| crystal | case | functional | remark | standard Gibbs energy change at 25 °C [kJ/mol] |
|---|---|---|---|---|
| aqueous conversion of [Ba(C5H7O2)(H2O)7]⁺ (distorted tricapped trigonal prismatic, singlet, ligand bound by 2 carbonyl O) to [Ba(C5H7O2)(H2O)6]⁺ (dodecahedral, singlet, ligand bound by 2 carbonyl O) | balanced by liquid water; ligand, in any protonation state: acetylacetonate | ωB97M-V/SMD//B3LYP-D4 with no outer waters | not checked against measurements | -0.2 |
| aqueous conversion of [Cu(C2H3N3)(H2O)5]²⁺ (octahedral, doublet, ligand bound by 1 ring N, protonated at ring N) to [Cu(C2H3N3)(H2O)3]²⁺ (square planar, doublet, ligand bound by 1 ring N, protonated at ring N) | balanced by liquid water; ligand, in any protonation state: 1,2,3-triazole | ωB97M-V/SMD//B3LYP-D4 with no outer waters | not checked against measurements | 27.9 |
| aqueous conversion of [In(HPO4)(H2O)5]⁺ (octahedral, singlet, ligand bound by 1 phosphoryl O, protonated at phosphoryl O) to [In(HPO4)(H2O)6]⁺ (pentagonal bipyramidal, singlet, ligand bound by 1 phosphoryl O, protonated at phosphoryl O) | balanced by liquid water; ligand, in any protonation state: phosphate | PBE0-D3(BJ)/SMD//B3LYP-D4 with no outer waters | not checked against measurements | 27.0 |
| aqueous conversion of [HfF(OH)2(H2O)4]⁺ (pentagonal bipyramidal, singlet) to [HfF(OH)2(H2O)3]⁺ (octahedral, singlet) | atom balance closed with H2O(liq) | ωB97M-V/SMD//B3LYP-D4 with no outer waters | not checked against measurements | -11.1 |
| aqueous conversion of [MoCl(OH)4(H2O)]⁻ (distorted octahedral, triplet) to [MoOCl(OH)2(H2O)]⁻ (trigonal bipyramidal, singlet) | atom balance closed with H2O(liq) | r2SCAN-D4/SMD//B3LYP-D4 with no outer waters | not checked against measurements | 42.4 |
| the aqueous conversion of [Cu(H2PO4)2(H2O)4] (octahedral, doublet, ligand bound by 2 phosphoryl O, protonated at phosphoryl O ×4) to [Cu(H2PO4)2(H2O)3] (square pyramidal, doublet, ligand bound by 2 phosphoryl O, protonated at phosphoryl O ×4) | balanced by liquid water; ligand, in any protonation state: phosphate | LC-ωPBE-D3(BJ)/SMD//B3LYP-D4 with no outer waters | not checked against measurements | -8.4 |
| aqueous conversion of [MoOCl(OH)3(H2O)]⁻ (octahedral, doublet) to [MoOCl(OH)3]⁻ (square pyramidal, doublet) | atom balance closed with H2O(liq) | ωB97M-V/SMD//B3LYP-D4 with 12 explicit outer waters and a learned potential's vibrations | not checked against measurements; unsure by about 10 kJ/mol | 10.0 |
| the aqueous conversion of [RuO2F3(H2O)]⁻ (distorted octahedral, triplet) to [RuO2F3]⁻ (trigonal bipyramidal, triplet) | balanced by liquid water | LC-ωPBE-D3(BJ)/SMD//B3LYP-D4 with no outer waters | not checked against measurements | -17.7 |
| aqueous conversion of [Cu(CO3)(H2O)4] (octahedral, doublet, ligand bound by 2 O) to [Cu(CO3)(H2O)3] (square pyramidal, doublet, ligand bound by 2 O) | balanced by liquid water; ligand, in any protonation state: carbonate | ωB97M-V/SMD//B3LYP-D4 with 12 explicit outer waters and a learned potential's vibrations | not checked against measurements; unsure by about 10 kJ/mol | 12.0 |
| aqueous conversion of [Zr(C3H2O4)2(H2O)4] (square antiprismatic, singlet, ligand bound by 4 carboxyl O) to [Zr(C3H2O4)(C3H3O4)(OH)(H2O)3] (pentagonal bipyramidal, singlet, ligand bound by 3 carboxyl O, protonated at carboxyl O) | balanced by liquid water; ligand, in any protonation state: malonate | PBE0-D3(BJ)/SMD//B3LYP-D4 with no outer waters | not checked against measurements | 4.7 |
| aqueous conversion of [MoO2(C2HO4)2(H2O)2] (octahedral, singlet, ligand bound by 2 carboxyl O, protonated at carboxyl O ×2) to [MoO2(C2HO4)2] (octahedral, singlet, ligand bound by 4 carboxyl O, protonated at carboxyl O ×2) | balanced by liquid water; ligand, in any protonation state: oxalate | ωB97M-V/SMD//B3LYP-D4 with 12 explicit outer waters and a learned potential's vibrations | not checked against measurements; unsure by about 10 kJ/mol; a species often fell apart among outer waters | 6.0 |
| aqueous conversion of [Cu(C6H4NO2)(H2O)4]⁺ (octahedral, doublet, ligand bound by 1 carboxyl O and 1 ring N) to [Cu(C6H4NO2)(H2O)2]⁺ (square planar, doublet, ligand bound by 1 carboxyl O and 1 ring N) | balanced by liquid water; ligand, in any protonation state: picolinate | LC-ωPBE-D3(BJ)/SMD//B3LYP-D4 with no outer waters | not checked against measurements | 2.8 |
| aqueous conversion of [Mo(OH)3(H2O)3]⁺ (distorted octahedral, triplet) to [Mo(OH)3(H2O)2]⁺ (trigonal bipyramidal, triplet) | atom balance closed with H2O(liq) | r2SCAN-D4/SMD//B3LYP-D4 with no outer waters | not checked against measurements | 0.6 |
| the aqueous conversion of [ZnBr(H2O)5]⁺ (octahedral, singlet) to [ZnBr(H2O)3]⁺ (tetrahedral, singlet) | balanced by liquid water | PBE0-D3(BJ)/SMD//B3LYP-D4 with no outer waters | not checked against measurements | -5.3 |
| aqueous conversion of [Ti(C5H7O2)(OH)3(H2O)] (distorted octahedral, singlet, ligand bound by 2 carbonyl O) to [TiO(C5H7O2)(OH)(H2O)] (square pyramidal, singlet, ligand bound by 2 carbonyl O) | balanced by liquid water; ligand, in any protonation state: acetylacetonate | PBE0-D3(BJ)/SMD//B3LYP-D4 with no outer waters | not checked against measurements | 8.0 |
| aqueous conversion of [Ge(C2H5O2)(OH)3] (tetrahedral, singlet, ligand bound by 1 alcohol O, protonated at alcohol O) to [Ge(C2H4O2)(OH)2] (tetrahedral, singlet, ligand bound by 2 alcohol O) | balanced by liquid water; ligand, in any protonation state: ethylene glycol | r2SCAN-D4/SMD//B3LYP-D4 with no outer waters | not checked against measurements | 10.1 |